Simulation summary

RPBE run on Co2CuAg (space group P3m1, No. 156) (remark: doubtful: it includes the strain energy of another functional's geometry) finished: enthalpy of formation = 0.21 eV/atom